Calculations on orthorhombic Ta₃MoAsP₃ (Amm2, orthorhombic) with HISS yield an electronic density of states near the Fermi level (within about 0.4 eV) of 0.261 states/eV per atom.

With optPBE-vdW, we obtain for Hf substituting for Ca in Ca2MgCu3Sn4 (C222) (1 in 6) an electronic density of states near the Fermi level (within about 0.4 eV) of 0.348 states/eV per atom.